Calculated properties

With r2SCAN+rVV10, we obtain for non-crystalline Ge18As40Se42 (remark: a learned potential made the glass; its conductivities tend to be high) a 300 K min. thermal conductivity (Cahill-Pohl) of 0.31 W m-1 K-1, a Cahill-Pohl minimum thermal conductivity at high temperature of 0.31 W m-1 K-1, a vL of 2.47 km/s and a S-wave velocity of 1.35 km/s. Calculations on As at the Ga position (AsGa) in O-In-Ga-Zn glass (14.3 at.% In, 14.3 at.% Ga and 14.3 at.% Zn, balance O) (site-averaged) with DFT-HSE06 (remark: this method failed its lab check; a learned potential made the glass; often metastable) yield an ε(+1/+2) − Ev of 2.93 eV and an Ec − ε(+1/+2) of -0.17 eV. With r2SCAN+rVV10, we obtain for non-crystalline Si0.69Zr0.18Al0.13O0.63N0.87 (remark: a learned potential made the glass) an average Born effective charge of Al of 2.79 e, an average Born effective charge of N of -2.46 e, an average Born effective charge of O of -2.07 e, an average Born effective charge of Si of 3.32 e and an average Born effective charge of Zr of 4.48 e. With r2SCAN+rVV10, we obtain for non-crystalline Ge10Sb25Se55S10 (remark: a learned potential made the glass; this method failed its lab check; its conductivities tend to be low) a vibrational thermal conductivity at 100 K in the Allen–Feldman model of 0.138 W m-1 K-1, a vibrational thermal conductivity at 150 K in the Allen–Feldman model of 0.146 W m-1 K-1, a vibrational thermal conductivity at 200 K in the Allen–Feldman model of 0.150 W m-1 K-1, a vibrational thermal conductivity at 250 K in the Allen–Feldman model of 0.152 W m-1 K-1, a vibrational thermal conductivity at 400 K in the Allen–Feldman model of 0.154 W m-1 K-1 and a vibrational thermal conductivity at 500 K in the Allen–Feldman model of 0.154 W m-1 K-1. Calculations on Fe on Al's site in amorphous Al2O3 (mean over sites) with DFT-HSE06 (remark: this method failed its lab check; a learned potential made the glass; often metastable) yield an ε(-2/-1) − Ev of 5.87 eV and an Ec − ε(-2/-1) of -0.41 eV. Calculations on non-crystalline (SiO2)0.876(B2O3)0.067(Al2O3)0.056 with r2SCAN+rVV10 (remark: a learned potential made the glass; the cells have voids) yield a harmonic heat capacity at 500 K of 0.995 J/g·K and a harmonic heat capacity at 600 K of 1.06 J/g·K. Calculations on amorphous Si38Ge22Te40 with r2SCAN with HSE06's shift (remark: a learned potential made the glass; this method failed a lab check: Tauc gap, between like materials) yield a theoretical optical band gap (Tauc) of 0.780 eV. With r2SCAN+rVV10, we obtain for non-crystalline B28C65H7 (at.%, density 1.862 g/cm³) (remark: a learned potential made the glass) a harmonic heat capacity at 100 K of 0.191 J/g·K, a harmonic heat capacity at 150 K of 0.370 J/g·K, a harmonic heat capacity at 200 K of 0.565 J/g·K, a harmonic heat capacity at 250 K of 0.758 J/g·K, a harmonic heat capacity at room temperature of 0.939 J/g·K and a harmonic heat capacity at 400 K of 1.25 J/g·K.